Calculated properties

Within LDA, a neutral S vacancy (site 1 of 2) in Hf3S4Se2 in P31m (27-atom cell, from the pure elements) (remark: doubtful: it includes the strain energy of another functional's geometry) is found to have a defect formation enthalpy ΔH_f of 3.8 eV.

Within HSE, the (10-11) surface plane of intermetallic Ta2W in P-3m1 (film thickness 9.2 Å) is found to have an E_vac − E_F of 3.3 eV.

Within r²SCAN, ScAg3AsPO8 in Cm (remark: doubtful: the cell and its end members may not have kept one structure) is found to have a ScAg3As2O8–ScAg3P2O8 mixing energy (C2/m endmembers as reference) of 4.231 meV per atom.

Within r²SCAN+D3(BJ), Hg2Zn3Te5 in R3m (remark: doubtful: it includes the strain energy of another functional's geometry) is found to have a heat of formation of -0.4 eV atom⁻¹.